Calculated properties

Crystal & Case & Functional & Remark & Defect-induced initial-state Si 2p binding-energy shift for one atom 3.5 Å from the defect center (lower-valued of 2 site types at that distance) [eV] & Initial-state Si 2p core-electron binding energy shift (ΔCEBE) induced by the defect on one atom lying 3.5 Å from its centre, the higher in value of 2 classes at that radius [eV] & O 1s ΔBE due to the defect (initial state, single atom, r = 3.5 Å from the defect centre) [eV] & Defect-induced initial-state Si 2p binding-energy shift for one atom 3.7 Å from the defect center (lower-valued of 2 site types at that distance) [eV] & Initial-state Si 2p core-electron binding energy shift (ΔCEBE) induced by the defect on one atom lying 3.7 Å from its centre, the higher in value of 2 classes at that radius [eV] & O 1s ΔBE due to the defect (initial state, single atom, r = 3.7 Å from the defect centre) [eV] \\
\hline
SiO2 on Si(110) & Si vacancy (charge 0; 1.0 Å into the Si from the interface; nearest its centre are O at 1.4 Å, Si at 2.3 Å and Si at 2.4 Å) in a stack & PBEsol on HSE06 geometries & atoms' shifts narrowly missed their lab check; one small model of the interface; atoms move off their sites & 0.25 & 0.45 & 0.24 & 0.16 & 0.22 & 0.22 \\